Simulation summary

α-cristobalite SiO2(101) with 4.9 single silanols per nm², C atom (in C8H23OSb2Si2; bonded to 2 H, O and C) of the adsorbed product of the step O-Sb(OEt)2* + Sb(SiMe3)3 → O-Sb(OEt)(Sb(SiMe3)2)* + SiMe3(OEt) (earlier: Sb(OEt)3 binds at O-H and loses OEt as EtOH), coverage 0.61 per nm² by r2SCAN+rVV10 (remark: the product may have lower forms) → distance from C to its nearest bonded H neighbour 1.09 Å, longest C–H bond length 1.10 Å, C-O bond distance 1.44 Å, bond length d(C-C) 1.51 Å, perpendicular height above the outermost heavy atom of the adsorbate-free substrate 2.1 Å